| Crystal | Symmetry | Case | Functional | Remark | Result |
|---|---|---|---|---|---|
| Ca₂Pd₂Ag intermetallic | #12 | Cu replacing Ag, 1 in 6 | HSE | - | density of states N(E) averaged over approximately EF ± 0.4 eV 0.278 states/eV per atom |
| NbMo2SSe5 | Cm | - | HSE06+D3(BJ) | - | density of states N(E) averaged over approximately EF ± 0.4 eV 0.240 states/eV per atom |
| calcium tantalum oxide Ca₃TaO₆ | #148 | - | r²SCAN | - | density of states N(E) averaged over approximately EF ± 0.4 eV 0.961 states/eV per atom |
| Hf₃RhCu₂Al₃ intermetallic | #157 | neutral antisite Al on the Cu sublattice, 54-atom cell | r2SCAN+SOC | - | density of states N(E) averaged over approximately EF ± 0.4 eV 0.519 states/eV per atom |
| Ti₂W₇ intermetallic | #164 | vanadium replacing W (next to 4 Ti and 10 W), 1 in 28 | HSE | - | density of states N(E) averaged over approximately EF ± 0.4 eV 0.601 states/eV per atom |
| AgCuGa₄ intermetallic | #123 | Pb replacing Ag, 1 in 4 | r2SCAN+rVV10 | - | density of states N(E) averaged over approximately EF ± 0.4 eV 0.278 states/eV per atom |
| calcium scandium hafnium arsenide Ca₃Sc₂HfAs₆ | #12 | neutral As vacancy defect (site 2 of 2), 36-atom cell | r²SCAN | - | density of states N(E) averaged over approximately EF ± 0.4 eV 0.285 states/eV per atom |
| titanium lead oxide Ti₆Pb₂O | #164 | Sn replacing Pb, 1 in 6 | r²SCAN | - | density of states N(E) averaged over approximately EF ± 0.4 eV 0.931 states/eV per atom |
| magnesium indium nitride Mg₆In₂N | #123 | Sn replacing In, 1 in 8 | r2SCAN+D3(BJ) | - | density of states N(E) averaged over approximately EF ± 0.4 eV 0.292 states/eV per atom |
| NbSe2 | P63/mmc | P substituting for Se (site 2 of 2), 1 in 32 | HSE06+D3(BJ) | doubtful: the cells may differ in a second way, such as a distortion that only some of them made, so their differences needn't come from the stated change | density of states N(E) averaged over approximately EF ± 0.4 eV 0.452 states/eV per atom |
| cobalt copper fluoride CoCuF₆ | #148 | Fe replacing Co, 1 in 4 | r2SCAN+rVV10 | doubtful: the cells may differ in a second way, such as a distortion that only some of them made, so their differences needn't come from the stated change | density of states N(E) averaged over approximately EF ± 0.4 eV 0.082 states/eV per atom; spin polarization P close to the Fermi level -14.76 % |
| rock-salt tantalum carbide | #225 | Pt replacing Ta, 1 in 16 | HSE | - | density of states N(E) averaged over approximately EF ± 0.4 eV 0.275 states/eV per atom |
| MgCd7Ga | Fmm2 | - | HSE | - | density of states N(E) averaged over approximately EF ± 0.4 eV 0.315 states/eV per atom; mixing energy relative to MgCd₈ and MgGa₈ in the I4/mmm structure 12.55 meV/atom |
| PdSn₆Bi₂ intermetallic | #157 | neutral Sn vacancy defect (2-fold site), 27-atom cell | GGA-PBEsol | - | density of states N(E) averaged over approximately EF ± 0.4 eV 0.487 states/eV per atom |
| hexagonal close-packed ruthenium | - | - | r²SCAN | - | density of states N(E) averaged over approximately EF ± 0.4 eV 0.785 states/eV per atom |
| CuIrRu₈Ni₆ intermetallic | #12 | - | HSE | - | density of states N(E) averaged over approximately EF ± 0.4 eV 0.822 states/eV per atom; mixing energy relative to CuRu₄Ni₃ and IrRu₄Ni₃ in the P2/m structure 3.698 meV/atom |
| InNiSn intermetallic | #216 | neutral antisite Sn on the In sublattice, 24-atom cell | SCAN | - | density of states N(E) averaged over approximately EF ± 0.4 eV 0.360 states/eV per atom |
| calcium palladium silicide CaPd₃Si₂ | #44 | - | optB88-vdW | - | density of states N(E) averaged over approximately EF ± 0.4 eV 0.371 states/eV per atom |
| AgZn₅ intermetallic | #189 | neutral antisite Zn on the Ag sublattice, 36-atom cell | HSE | doubtful | density of states N(E) averaged over approximately EF ± 0.4 eV 0.171 states/eV per atom |
| indium gallium sulfide InGaS₂ | #140 | neutral S self-interstitial, 32-atom cell | r2SCAN+SOC | - | density of states N(E) averaged over approximately EF ± 0.4 eV 0.097 states/eV per atom |
| ZrNi₄In intermetallic | #216 | Sn replacing In, 12.5% Sn | HSE | - | density of states N(E) averaged over approximately EF ± 0.4 eV 0.584 states/eV per atom |
| VIr₈ intermetallic | #139 | neutral antisite vanadium on the Ir sublattice (next to 11 Ir and 1 V), 27-atom cell | r2SCAN+SOC | - | density of states N(E) averaged over approximately EF ± 0.4 eV 0.875 states/eV per atom |
| Hf₂FeIr intermetallic | #225 | Co replacing Fe, 1 in 8 | r²SCAN | - | density of states N(E) averaged over approximately EF ± 0.4 eV 0.414 states/eV per atom; spin polarization P close to the Fermi level 47.72 %; net magnetic moment of the simulation cell (spin only) 8.732 μB; largest single-site spin moment (m_max) 1.743 μB |
| CaNiCu₄ intermetallic | #187 | neutral Ca self-interstitial, 36-atom cell | v2-sregTM | - | density of states N(E) averaged over approximately EF ± 0.4 eV 0.407 states/eV per atom |